Calculated properties

According to LDA, a perovskite cell of 4 SrTiO3 units with 1 of its titanium atoms replaced by hafnium ((001)-oriented film clamped to a SrVO3 substrate lattice, P4 phase, pseudocubic axes with a ≤ b, monodomain at 0 K and fixed strain) (remark: the same calculation in r2SCAN+rVV10 missed its lab check; for one orientation of the dopants; the cell is polar, so this may be a frozen ferroelectric's response; omits the quantum motion that keeps real SrTiO3 non-polar) has a mean static permittivity of 49.4, a static permittivity normal to the film of 39.6, a static permittivity along a of 54.2, a static permittivity along b of 54.2 and a static permittivity along c of 39.6. According to PBEsol, a (111) superlattice composed of the perovskites SrTiO3 and SrHfO3 (stress-free P21/c phase, 1/1 cation-plane repeat, pseudocubic a ≤ b ≤ c, monodomain, clamped (constant strain) at 0 K) (remark: the same calculation in r2SCAN+rVV10 missed its lab check; omits the quantum motion that keeps real SrTiO3 non-polar) has a mean static permittivity of 60.8, a static permittivity normal to the layers of 55.1, a static permittivity along a of 60.9, a static permittivity along b of 60.8 and a static permittivity along c of 60.8. According to r2SCAN, tetragonal (P42/nmc) ZrO2 with Ce on 6.25% of the cation sites (clamped to the polar phase's (111) plane at +3% biaxial strain, in its own lowest orientation, one quasi-random Zr30Ce2O64 cell) (remark: the same calculation in r2SCAN+rVV10 missed its lab check; the tetragonal cell is distorted, and is tetragonal only on average) has a mean static permittivity (at fixed strain) of 33.4, a static permittivity normal to the film (at fixed strain, with its fourfold axis at about 55° to the film's normal) of 27.9, a lowest principal static permittivity (at fixed strain) of 21.1, a middle principal static permittivity (at fixed strain) of 32.4 and a highest principal static permittivity (at fixed strain) of 46.8. According to LDA, Hf0.5Zr0.5O2:Ca (Pca2₁, 6.25% cation-site substitution, 3.12% of O sites vacant for charge balance) ((111)-oriented film at +2% biaxial strain, single Hf15Zr15Ca2O62 special quasirandom structure) (remark: not checked against measurements) has a mean static permittivity (at fixed strain) of 26.0, a static permittivity normal to the film (at fixed strain) of 26.1, a mean optical permittivity of 5.18, a static permittivity along the long axis a (at fixed strain) of 22.0, a static permittivity along b (at fixed strain) of 26.9 and a static permittivity along the polar axis c (at fixed strain) of 29.1. According to r2SCAN, polar orthorhombic (Pca21) ZrO2 with Ba on 3.12% of the cation sites and compensating vacancies on 1.56% of the O sites ((001) film at -3% biaxial strain, one quasi-random Zr31BaO63 cell) (remark: not checked against measurements) has a mean static permittivity (at fixed strain) of 23.7, a static permittivity normal to the film (at fixed strain) of 27.6, a mean optical permittivity of 5.03, a static permittivity along the long axis a (at fixed strain) of 20.3, a static permittivity along b (at fixed strain) of 23.4 and a static permittivity along the polar axis c (at fixed strain) of 27.6. At the r²SCAN+rVV10 level, Sr-doped, O-deficient tetragonal Hf0.5Zr0.5O2 (P42/nmc) with Sr on 3.12% of cation sites and compensating vacancies on 1.56% of O sites (film constrained in plane to the (001) net of the polar phase, biaxially strained by -2%, own lowest-energy orientation, alloy modeled by one Zr16Hf15SrO63 SQS) (remark: this method missed its lab check; linear only in small fields) shows a mean static permittivity (at fixed strain) of 51.1, a static permittivity normal to the film (at fixed strain, with its fourfold axis along the film's normal) of 21.8, a lowest principal static permittivity (at fixed strain) of 21.4, a middle principal static permittivity (at fixed strain) of 57.3 and a highest principal static permittivity (at fixed strain) of 74.7. At the r²SCAN+rVV10 level, Sc-substituted m-phase Hf0.5Zr0.5O2 (P21/c) with a Sc cation fraction of 12.5% and a compensating O-vacancy fraction of 3.12% (film constrained in plane to the (001) net of the polar phase, biaxially strained by +2%, own lowest-energy orientation, alloy modeled by one Hf14Zr14Sc4O62 SQS) (remark: not checked against measurements) shows a mean static permittivity (at fixed strain) of 17.8, a static permittivity normal to the film (at fixed strain, with its long axis in the film's plane and its twofold axis in the film's plane) of 19.4, a mean optical permittivity of 4.62, a lowest principal static permittivity (at fixed strain) of 15.4, a middle principal static permittivity (at fixed strain) of 18.4 and a highest principal static permittivity (at fixed strain) of 19.5. According to r2SCAN, baddeleyite-type (P21/c) HfO2 with 12.5% Mo substitution and 6.25% charge-compensating vacancies, both as a share of cation sites (relaxed lattice parameters and positions (zero stress), one Hf26Mo4O64 SQS, no configurational averaging) has a mean static permittivity (at fixed strain) of 19.6, a lowest principal static permittivity (at fixed strain) of 16.0, a middle principal static permittivity (at fixed strain) of 21.1 and a highest principal static permittivity (at fixed strain) of 21.8. According to r²SCAN+rVV10, Sc-doped, O-deficient tetragonal HfO2 (P42/nmc) with Sc on 6.25% of cation sites and compensating vacancies on 1.56% of O sites (film constrained in plane to the (111) net of the polar phase, biaxially strained by +2%, own lowest-energy orientation, alloy modeled by one Hf30Sc2O63 SQS) (remark: this method missed its lab check; the tetragonal cell is distorted, and is tetragonal only on average) has a mean static permittivity (at fixed strain) of 29.9, a static permittivity normal to the film (at fixed strain, with its fourfold axis at about 55° to the film's normal) of 24.6, a lowest principal static permittivity (at fixed strain) of 18.5, a middle principal static permittivity (at fixed strain) of 28.7 and a highest principal static permittivity (at fixed strain) of 42.3. At the PBEsol level, Lu- and Ta-codoped o-ZrO2 (Pca2₁), Lu at 6.25% and Ta at 6.25% of the cation sublattice (relaxed lattice parameters and positions (zero stress), one Zr28Lu2Ta2O64 SQS, no configurational averaging) shows a mean static permittivity (at fixed strain) of 26.4, a static permittivity along the long axis a (at fixed strain) of 22.8, a static permittivity along b (at fixed strain) of 29.2 and a static permittivity along the polar axis c (at fixed strain) of 27.2. At the HSE06 level, gadolinium and germanium co-doped monoclinic ZrO2 (P21/c) on 6.25% and 3.12% of cation sites respectively, with 1.56% of O sites vacant for charge compensation (relaxed lattice parameters and positions (zero stress), one Zr29Gd2GeO63 SQS, no configurational averaging) shows a mean static permittivity (at fixed strain) of 19.4, a lowest principal static permittivity (at fixed strain) of 16.6, a middle principal static permittivity (at fixed strain) of 19.9 and a highest principal static permittivity (at fixed strain) of 21.5. At the PBEsol level, N/F-substituted SrTiO3 in the perovskite structure (1 O-site N and 1 O-site F per 8 f.u.) (stress-free P1 cell, most stable ordering found, pseudocubic frame with a ≤ b ≤ c, single-domain state at 0 K, strain held fixed) (remark: the same calculation in r2SCAN+rVV10 missed its lab check; a very soft mode makes the permittivity uncertain along one axis; functionals disagree on how polar it is; the cell is polar, so this may be a frozen ferroelectric's response; its symmetry isn't settled; omits the quantum motion that keeps real SrTiO3 non-polar) shows a mean static permittivity of 302, a static permittivity along a of 550, a static permittivity along b of 276 and a static permittivity along c of 82.3. At the LDA level, polar o-phase HfO2 (Pca2_1) doped with Sc on 6.25% of cation sites, with 1.56% of the O sites vacant for charge compensation and a further 1.56% vacant uncompensated (relaxed lattice parameters and positions (zero stress), one Hf30Sc2O62 SQS, no configurational averaging) (remark: not checked against measurements) shows a mean static permittivity (at fixed strain) of 21.2, a mean optical permittivity of 5.35, a static permittivity along the long axis a (at fixed strain) of 18.9, a static permittivity along b (at fixed strain) of 23.0 and a static permittivity along the polar axis c (at fixed strain) of 21.7. According to LDA, tetragonal (P42/nmc) HfO2 with Al on 6.25% of the cation sites and compensating vacancies on 1.56% of the O sites (stress-free, one quasi-random Hf30Al2O63 cell) (remark: the same calculation in r2SCAN+rVV10 missed its lab check; the tetragonal cell is distorted, and is tetragonal only on average) has a mean static permittivity (at fixed strain) of 28.9, a lowest principal static permittivity (at fixed strain) of 21.5, a middle principal static permittivity (at fixed strain) of 30.6 and a highest principal static permittivity (at fixed strain) of 34.6. At the r²SCAN+rVV10 level, polar orthorhombic (Pca21) ZrO2 with Er on 6.25% of the cation sites and compensating vacancies on 1.56% of the O sites ((001) film at -2% biaxial strain, one quasi-random Zr30Er2O63 cell) (remark: not checked against measurements) shows a mean static permittivity (at fixed strain) of 23.9, a static permittivity normal to the film (at fixed strain) of 27.9, a mean optical permittivity of 4.99, a static permittivity along the long axis a (at fixed strain) of 19.8, a static permittivity along b (at fixed strain) of 23.9 and a static permittivity along the polar axis c (at fixed strain) of 27.9. According to LDA, monoclinic ZrO2 (P21/c) alloyed with Ti at 12.5% of the metal sites (film constrained in plane to the (111) net of the polar phase, biaxially strained by 0%, own lowest-energy orientation, alloy modeled by one Zr28Ti4O64 SQS) (remark: not checked against measurements; the monoclinic phase is strongly distorted) has a mean static permittivity (at fixed strain) of 29.5, a static permittivity normal to the film (at fixed strain, with its long axis at about 55° to the film's normal, its twofold axis at about 55° to the film's normal and the normal within its acute angle) of 27.3, a mean optical permittivity of 5.51, a lowest principal static permittivity (at fixed strain) of 18.8, a middle principal static permittivity (at fixed strain) of 29.7 and a highest principal static permittivity (at fixed strain) of 40.2.